First-principles data

Calculations on La4N3F [Cmmm] with r²SCAN+rVV10, harmonic yield a lowest optical phonon at Γ (negative if imaginary) by r2SCAN of 91 cm⁻¹, a highest phonon at Γ without the LO shift by r2SCAN of 400 cm⁻¹, a lowest phonon among the waves that double the cell (negative if imaginary) by r2SCAN of 66 cm⁻¹, a most imaginary phonon (negative, or 0 if there is none) by r2SCAN of 0 cm⁻¹, a top of the phonon spectrum by r2SCAN of 410 cm⁻¹ and a mean phonon frequency by r2SCAN of 202 cm⁻¹.
Calculations on PtNi4Np(311) surface [F-43m] with r²SCAN yield a surface energy of 1.85 J/m2.
With r²SCAN, we obtain for IrMnSi [Pnma] a mean energy of a set of vacancies of 2.05 eV.
Calculations on the (100) surface of NaGaO2 [Pna21] with r²SCAN yield an adsorption energy of CO on a metal or metalloid ion of -0.33 eV.
Calculations on Sn2Pd8As(112) surface [P4/mmm] with r²SCAN yield a work function of 4.74 eV.
With HSE06, we obtain for Ag2ZnC2O6 [R-3] a magnetic moment of 0.00 μB/atom.
With r²SCAN+rVV10, we obtain for TiAgTlTe3 [P21/m] a bulk modulus of 36 GPa.
Calculations on an interstitial hydrogen atom (H_{i}) in Hf7As4 [C2/m] with r²SCAN yield a binding energy of one added H atom of 0.63 eV, a volume that one added H atom takes up of 2.0 Å³ and a change of the cell's net moment with one H atom added of -1.06 μB.
Calculations on La2SiO5 [P21/c] with HSE06 yield a complexity factor of the electrons in HSE06 of 0.9, an electron mass in HSE06, in the lightest direction of 0.70 mₑ, an electron mass in HSE06, in the heaviest direction of 1.06 mₑ, a least vertical distance from the electrons' band to the next, near its edge, in HSE06 of 0.32 eV, an assured complexity factor of the electrons in HSE06 of 0.9 and an assured density-of-states mass of the electrons in HSE06 of 0.79 mₑ.
Calculations on Ti4CaSr3O12 [C2] with DD-r²SCANH with spin-orbit coupling yield a calculated band gap of 4.04 eV.
With the study of a defect (r²SCAN, against HSE06's band edges), we obtain for Pt on Al's site in ZnAlAsSe [R3m] a defect's formation energy in mid-gap, under the growth that favours it of 3.23 eV.
Calculations on Ga24Nb7Ti [P4/mmm] with r²SCAN yield a volume of 15.6 Å³/atom.
Calculations on ZnMg4O5 [C2/m] with DD-RSH-CAM with spin-orbit coupling yield a calculated band gap of 7.30 eV.
Calculations on RbCu2TaSe4 [Ama2] with HSE06 yield a calculated least direct gap of 2.65 eV and a calculated band gap with spin-orbit coupling of 2.61 eV.
Calculations on InMg2AgS4 [Cmmm] with HSE06 yield a calculated least direct gap of 0.73 eV and a calculated band gap with spin-orbit coupling of 0.73 eV.
With r²SCAN, we obtain for titanite-type AlCaSiO4F a density of 3.44 g/cm³, an energy above competing phases of -1 meV/atom and a cohesive energy of 6.26 eV/atom.
With r²SCAN+rVV10, we obtain for Mg2HgTe3 [Cc] (remark: no self-trapped carrier was found) a hole self-trapping energy of 0.00 eV.
With r²SCAN, we obtain for Rh8ScSr7Te8O48 [C2] a density of 5.53 g/cm³, an energy above competing phases of 26 meV/atom and a cohesive energy of 4.61 eV/atom.
With PBEsol, we obtain for Co2CuSnGe [Pmma] a formation energy of -0.16 eV/atom.
With r²SCAN+rVV10, we obtain for the (001) surface of Cu2ZnSnTeSe3 [Cm] a surface energy of 0.46 J/m2.
Calculations on Ba2Ag2Te3 [C2/m] with SCAN yield a formation energy of -1.18 eV/atom.
With r²SCAN+rVV10, we obtain for Mg2Sn2AsP3 [C2] a density of 3.71 g/cm³, an energy above competing phases of 2 meV/atom and a cohesive energy of 3.44 eV/atom.
Calculations on SnIn4S4 [Pa-3] with HSE06 yield a calculated band gap of 2.08 eV.
With HSEsol, we obtain for MnZr3P8O28 [P1] (remark: the magnetic order is undecided) a largest atomic moment of 2.42 μB, a magnetisation of 0.06 T and a lead of parallel spins over the best other order of 0.0 meV per magnetic atom.
With HSEsol, we obtain for Zn15Sn16BSb32 [P-4] a magnetic moment of 0.00 μB/atom.
Calculations on Zn4Hg3Mg8CaS16 [I-4m2] with r²SCANh yield a calculated band gap with spin-orbit coupling of 2.94 eV, a density of 3.67 g/cm³ and an energy above competing phases of 54 meV/atom.
Calculations on Ba3Sc2O5F2 [I4/mmm] with r²SCAN yield a formation energy of -3.66 eV/atom.
Calculations on AgNa2P [P63/mmc] with r²SCAN yield a magnetic moment of 0.00 μB/atom.
With the study of a defect (r²SCAN, against HSE06's band edges), we obtain for a cobalt dopant on a germanium site (CoGe) in ZnCdGe2P4 [I-4] a defect's formation energy in mid-gap, under the growth that favours it of 1.91 eV and a defect's formation energy in mid-gap on its cheapest site, under the growth that favours it of 1.91 eV.
Calculations on Sr2Nb5O9 [P4/mmm] with r²SCAN yield an elongation of the equilibrium shape of 1, a flatness of the equilibrium shape of 1.153, a share of the equilibrium shape on its main form of face of 41 %, a mean surface energy of the equilibrium shape of 1.37 J/m², a formation energy of a 5 nm particle of -2.641 eV per atom and a sphericity of the equilibrium shape of 0.89.
Calculations on chalcopyrite ZnGeAs2 [I-42d] with derived from HSE06, and from the study of doping limits (r²SCAN, against HSE06's band edges) yield a span between the two doping limits of 1.36 eV.
With HSE06, we obtain for SnBaSi3O9 [P-6c2] a magnetic moment of 0.00 μB/atom.